With DFT-HSE06, we obtain for monoclinic Ge2Nb2O7 in #12 a density of 4.200 g/cm³, a mean distance to the nearest neighbour of 1.892 Å, a lattice constant a of 6.308 Å, a lattice constant b of 9.433 Å, a β of the conventional cell of 106.3 ° and a mean distance from the Ge site to its 6 nearest neighbours of 2.412 Å.
With DFT-r2SCAN, we obtain for monoclinic Cs3GeSb3 in #8 a density of 4.628 g/cm³, a mean distance to the nearest neighbour of 3.219 Å, a lattice constant a of 18.68 Å, a lattice constant b of 4.306 Å, a lattice constant c of 7.531 Å and a β of the conventional cell of 97.78 °.